At the RPBE//rev-vdW-DF2 level, the reaction Ru(dmbd)(CO)3* → Ru(dmbd)(CO)2* + CO* on Ru(0001) precovered with 3.8 NH per nm² (1.59 nm² cell, dmbd: 2,3-dimethylbutadiene) (remark: a ligand is bound by another atom than usual) shows an activation barrier from the adsorbed reactant of 0.19 eV.
According to RPBE//r2SCAN+rVV10, the reaction O-TaCl3(OH)* + H2O → O-TaCl2(OH)2* + HCl (co-reactant's ligand exchange; following O-H* + TaCl5 → O-TaCl4* + HCl and then O-TaCl4* + H2O → O-TaCl3(OH)* + HCl; the grafted Ta is bonded to one O and one OH of the surface) on α-cristobalite SiO2(101) at a hydroxyl coverage of 4.9 nm⁻² (one OH per silanol Si) (periodic cell with a 1.63 nm² cross section) (remark: not checked against measurements) has a reaction energy (from the separated reactants to the separated products) of -0.14 eV, a reaction energy (from the separated reactants to the separated products, at the best site found) of -0.15 eV, a reaction energy (from the separated reactants to the adsorbed products, before desorption) of 0.00 eV and a desorption energy of the gaseous product of -0.14 eV.
At the r2SCAN+rVV10 level, a bilayer of α-In2Se3-type In2Te3 (fourfold side down) in AbBcA CbBaC stacking (sites lettered from the bottom, anions in capitals) (remark: not checked against measurements; rough, as the gap is nearly or fully closed; a layer's own planes slip at some shifts, so it may keep its form only by symmetry) shows an energy relative to AbBcA BaAcB stacking of -0.57 meV per unit cell, an electrostatic potential step (vacuum above minus below) of -1870.4 mV and an electron transfer from the lower layer to the upper of -2.89 ×10¹² cm⁻².
According to RPBE//r2SCAN+rVV10, the etch step (*Si)2(*SiH)SiF + HF(g) + H2O(g) → (*Si)(*SiH)SiF2 + *SiH + H2O(g) (HF breaking the Si-Si back bond, with H2O as the proton's relay; doped with As; As in place of a subsurface Si, two bonds from the site) on Si(100)(2×1) with two H atoms per dimer (one on each Si) (periodic slab with a lateral area of 1.18 nm²) (remark: r2SCAN+rVV10 missed its lab check on barriers; a lower path may exist; a state is metallic, and so sensitive to the k-mesh; for very heavy doping, and the dopant's effect is uncertain by about 0.1 eV) has an activation barrier (from the adsorbed state) of 1.44 eV, a transition-state energy (relative to the separated reactants) of 1.15 eV and a reverse barrier (from the adsorbed products) of 1.39 eV.
According to r2SCAN meta-GGA, a carbon self-interstitial in β-SiC (overall spin moment 0 μB when the defect charge is +2, 1 μB when it is +1) (remark: such values missed their lab check) has a relaxation energy (charge +2, from the geometry of charge +1) of 0.49 eV, a Huang Rhys factor (charge +2, from the geometry of charge +1) of 7.8, an effective phonon energy (charge +2, along the +2/+1 configuration coordinate) of 58 meV, a relaxation energy (charge +1, from the geometry of charge +2) of 0.47 eV, a Huang Rhys factor (charge +1, from the geometry of charge +2) of 7.2 and an effective phonon energy (charge +1, along the +2/+1 configuration coordinate) of 60 meV.
According to r2SCAN meta-GGA, O_C with added H near the interface of SiO2 on the 4H polytype of SiC, (11-20) face (2.5 Å into the 4H-SiC from interface 1) (remark: one site in one model; one charge is only metastable; includes a wider rearrangement of the stack; the same calculation in HSE06 missed its lab check) has a transition level above valence band of 4H-SiC (+2/+1) of -0.52 eV.
According to HSE06 hybrid DFT, C on B's site next to C on B's site in h-BN (P63/mmc) (at the measured lattice, charge +1, spin 1/2, about C2v symmetry, nucleus: N with 2 C at 1.39 Å and 1 B at 1.52 Å, 1.39 Å from the atom with the most spin) has a net p spin on the atom (in its PAW sphere) of -0.060 electrons.
At the r2SCAN meta-GGA level, GaN (F-43m) (in tension along [110], other stresses relaxed) shows a transverse strain (perpendicular to the load and to [001], at 15% tensile strain) of 1.5 %, a transverse strain (perpendicular to the load and to [001], at 17.5% tensile strain) of 1.8 %, a transverse strain (perpendicular to the load and to [001], at 20% tensile strain) of 2.0 %, a transverse strain (perpendicular to the load and to [001], at 22.5% tensile strain) of 2.0 %, a transverse strain (perpendicular to the load and to [001], at 25% tensile strain) of 2.0 % and a transverse strain (perpendicular to the load and to [001], at 27.5% tensile strain) of 1.8 %.
According to harmonic transition-state theory on rev-vdW-DF2, the dissociation step *CHCHCCHCHC → *CHCCHCHC + *CH on the (111) facet of Pt (remark: this method missed its lab check on barriers) has a log10 of the forward rate constant in s⁻¹ (200 °C) of 2.7, a log10 of the forward rate constant in s⁻¹ (300 °C) of 4.5, a log10 of the forward rate constant in s⁻¹ (400 °C) of 5.8 and a log10 of the backward rate constant in s⁻¹ (300 °C, per site at unit coverages) of 1.9.
According to rev-vdW-DF2, the reaction AlH(acac)* → AlH* + acac* on Al/Cu-terminated θ-CuAl2(101) (acac: acetylacetonate) (remark: this method puts whole depositions too far uphill) has a reaction energy (each species adsorbed separately) of 0.79 eV.
At the r2SCAN+rVV10 level, the reaction As(CH3)3(g) → As(CH3)2* + CH3* (dissociative adsorption; As(CH3)2 goes to the As atom and CH3 to the In atom) at two bonded surface atoms (bare In and bare As) on unpassivated clean InAs(110) surface (1.57 nm² slab cell) shows a zero-point correction to the activation barrier (from the adsorbed state) of -0.10 eV, a zero-point correction to the transition-state energy (relative to the separated reactants) of -0.04 eV, a zero-point correction to the adsorption energy before reaction of 0.05 eV and a zero-point correction to the reaction energy (from the separated reactants to the product) of -0.01 eV.
According to DD-r2SCAN, a hydrogen interstitial defect adjacent to a sulfur-on-arsenic substitution in zinc blende GaAs (most favourable atomic arrangement for each defect charge) (remark: the pair may not be bound) has a relaxation volume (charge +2, Fermi level at the valence band top) of 12.5 Å³, a relaxation volume (charge +2, Fermi level at the conduction band bottom) of 48.8 Å³, a slope of the formation energy with tensile biaxial strain in the (001) plane (charge +2, Fermi level at the valence band top, minimum over orientations) of -71 meV/%, a slope of the formation energy with tensile biaxial strain in the (001) plane (charge +2, Fermi level at the valence band top, maximum over orientations) of -65 meV/%, a slope of the formation energy with tensile strain under uniaxial stress along [110] (charge +2, Fermi level at the valence band top, minimum over orientations) of -48 meV/% and a slope of the formation energy with tensile strain under uniaxial stress along [110] (charge +2, Fermi level at the valence band top, maximum over orientations) of -17 meV/%.